Simulation summary

r²SCAN + T-matrix gives a Sb_B center in zinc-blende BP (space group #216) (neutral charge state) (remark: not checked against measurements; rough, as its electronic state depends on the k-points) a lowest frequency of resonant phonon scattering, identified from phase shifts, sharp or broad of 2.4 THz.

PBEsol (partly with r²SCAN force constants) + T-matrix predicts that a Pb_Zn center in ZnInGaO₄ (space group #160) (ordered structure, +2 charge state) (remark: not checked against measurements; the defect's scattering is probably a little low; a charged defect's resonance can depend on the cell's size; the real, disordered material conducts heat much less well) has a lowest frequency of resonant phonon scattering, identified from phase shifts, sharp or broad of 2.1 THz.

PBEsol (partly with r²SCAN force constants) + T-matrix gives an As_C center in C (space group #227) (charge state +1) (remark: not checked against measurements; from a small supercell, whose images affect the defect strongly) a lowest frequency of resonant phonon scattering, identified from phase shifts, sharp or broad of 9.0 THz.

HSE06 (partly with r²SCAN force constants) + T-matrix predicts that a Fe_Si center in 3C-SiC (+1 charge state with 1 unpaired e⁻) (remark: not checked against measurements; the defect's scattering is probably a little low; a charged defect's resonance can depend on the cell's size; leaves out scattering by the defect's spin or reorientation; from a small supercell, whose images affect the defect strongly) has a lowest frequency of resonant phonon scattering, identified from phase shifts, sharp or broad of 6.4 THz.

r²SCAN + T-matrix gives a Zr_Ga center in corundum-type Ga₂O₃ (charge state +1) (remark: not checked against measurements; the defect's scattering is probably a little low; a charged defect's resonance can depend on the cell's size) a lowest frequency of resonant phonon scattering, identified from phase shifts, sharp or broad of 4.1 THz.

r²SCAN + T-matrix gives Sr on Ga's site in wurtzite GaN (space group P63mc) (charge -1) (remark: not checked against measurements; the defect's scattering is probably a little low; a charged defect's resonance can depend on the cell's size) a lowest frequency of resonant phonon scattering, identified from phase shifts, sharp or broad of 2.8 THz.

HSE06 (partly with r²SCAN force constants) + T-matrix gives a H_P center in ZB InP (uncharged defect, hydrogen relaxed away from the ideal site, effectively an interstitial with an adjacent vacancy) (remark: not checked against measurements) a lowest frequency of resonant phonon scattering, identified from phase shifts, sharp or broad of 1.5 THz.

PBEsol (partly with r²SCAN force constants) + T-matrix predicts that a B_Ga center in zinc-blende GaAs (space group #216) (neutral charge state) (remark: not checked against measurements) has a lowest frequency of resonant phonon scattering, identified from phase shifts, sharp or broad of 3.5 THz.

r²SCAN + T-matrix gives a B_Zr center in monoclinic ZrO₂ (charge state -1, B relaxed off-center, resembling an interstitial–vacancy pair) (remark: not checked against measurements; the defect's scattering is probably a little low; a charged defect's resonance can depend on the cell's size; the host's anharmonic force constants fit less well than usual) a lowest frequency of resonant phonon scattering, identified from phase shifts, sharp or broad of 5.9 THz.

PBEsol (partly with r²SCAN force constants) + T-matrix predicts that a Zn_Si center in β-Si₃N₄ (space group #176) (neutral defect with 2 unpaired electrons) (remark: not checked against measurements; leaves out scattering by the defect's spin or reorientation; this method makes the pure crystal's conductivity far too high; the force constants are rough; sensitive to a small gap between the defect's levels) has a lowest frequency of resonant phonon scattering, identified from phase shifts, sharp or broad of 4.0 THz.

HSE06 (partly with r²SCAN force constants) + T-matrix predicts that a Mg_In center in cubic InAs (space group #216) (charge state -1) (remark: not checked against measurements; the defect's scattering is probably a little low; a charged defect's resonance can depend on the cell's size; the change in the bonds probably reaches beyond the atoms calculated) has a lowest frequency of resonant phonon scattering, identified from phase shifts, sharp or broad of 2.4 THz.

PBEsol (partly with r²SCAN force constants) + T-matrix gives a Mgᵢ center in cubic AlSb (charge state +2) (remark: not checked against measurements; the defect's scattering is probably a little low; a charged defect's resonance can depend on the cell's size) a lowest frequency of resonant phonon scattering, identified from phase shifts, sharp or broad of 2.9 THz.